Q: What does GGA-PBEsol give for CaGa4 [I4/mmm]?
A: The energy of formation is -0.40 eV/atom.

Task: estimate the GGA-PBEsol result for neutral V_Te (site 2 of 3) in Y6GaTe5 [C2/m, no. 12] (36-atom supercell).
Answer: density of states within about 0.4 eV of the Fermi level 0.463 states/eV per atom

Task: estimate the GGA-PBEsol result for a (110)-oriented surface of NbIr4Al5 [P4/mmm, no. 123] (film 8.4 angstroms in thickness).
Answer: work function 4.86 eV

Task: estimate the GGA-PBEsol result for K substituting for Ba in BaPtGaSn2 [I4mm] (1 in 5).
Answer: substitution energy 1.91 eV